Computed values

Crystal & Symmetry & Functional & Remark & Result \\
\hline
PtSi$_{4}$ & Ccce & WC & - & DOS within ~0.2 eV of E$_{F}$ 0.114 states/eV per atom \\
Fe6GaIn & P4/mmm & HSE06 hybrid DFT & doubtful: it relaxed to a cell whose proportions differ from the given one's by over 8% & DOS within ~0.2 eV of E$_{F}$ 0.382 states/eV per atom; DOS spin polarization near E$_{F}$ -41.98 %; maximum atom-resolved spin moment 3.092 μB \\